When Fe₅Si (P6₃/mmc) is calculated with DFT (r2SCAN), the largest local moment is 3.05 μ_B, the magnetic polarization J is 2.03 T, the absolute spin polarisation at the Fermi level is 1 % and the energy by which FM order is favored over the best competing order is 163.4 meV per magnetic atom.
When Cs₅GeO₃N₂H₃ (C2/m) is calculated with DFT (r2SCAN), the density ρ is 4.49 g/cm³ and the atomization energy per atom is 3.35 eV/atom.
When HfMg₄N₄ (R3̄m) is calculated with DFT (r2SCAN), the density ρ is 5.40 g/cm³, the energy relative to the most stable decomposition products is 115 meV per atom and the atomization energy per atom is 4.74 eV/atom.
When Nb2MoO6 (P21/c) is calculated with DFT (r2SCAN), the largest local moment is 1.01 μ_B and the energy by which FM order is favored over the best competing order is -16.8 meV per magnetic atom.
When SnSc₂ (P6̄2m) is calculated with the RPA on formation and cohesion (on r²SCAN's orbitals) (remark: from white Sn), the formation energy from exact exchange plus RPA correlation (EXX+RPA) is -0.53 eV/atom.
We ran r²SCAN+rVV10 on the (201) surface of CaMgAg2Bi2 (P21/m) and found that its surface energy per unit area is 0.7 J/m2.
When Mo₃Fe₃CH₂ (Fd3̄m) (double counting: fixed, bands: r2scan, kelvin: 300) is calculated with r²SCAN+DMFT at 300 K with a fixed double counting, the magnetic-ion PDOS normalized to the total DOS at the poorer DMFT gap edge (0 when the gap is absent or determined by a wide band) is 0.00 %.
We ran DFT (r2SCAN) on La3Au5Si2 (P3m1) and found that its net magnetic moment μ is 0.0 Bohr magnetons per atom.
We ran r²SCAN+rVV10 on GaCrGeS5 (P1) and found that its calculated band-gap energy is 1.2 eV.
We ran DFT (r2SCAN) on AlInSrO₄ (I4mm) and found that its net magnetic moment μ is 0.0 Bohr magnetons per atom.
When CoVAs (Pnma) (double counting: fixed, bands: r2scan, kelvin: 600) is calculated with r²SCAN+DMFT at 600 K with a fixed double counting, paramagnetic, the paramagnetic DMFT band gap is 0.0 eV, the largest screened local moment along one axis from paramagnetic DMFT is 0.70 μ_B and the maximum DMFT instantaneous local moment √⟨m_z²⟩ is 2.03 μ_B.
We ran DFT (r2SCAN) on ZrSc₄N₂ (P3m1) and found that its volume is 17 Å3/atom.
We ran r²SCAN+rVV10 on PdCuTe₃ (P2₁/m) and found that its volume is 24 Å3/atom.
When NbCu₃O₄ (P1̄) is calculated with DFT (r2SCAN), the net magnetic moment μ is 0.0 Bohr magnetons per atom.
When Sr2HfZn (Cmcm) is calculated with DFT (r2SCAN) (remark: the magnetic order is undecided), the largest local moment is 0.08 μ_B, the magnetic polarization J is 0.02 T and the absolute spin polarisation at the Fermi level is 10 %.
When Bi₂CaTeSe₃ (R3m) is calculated with DFT (r2SCAN), the formation energy per atom is -0.9 eV/atom.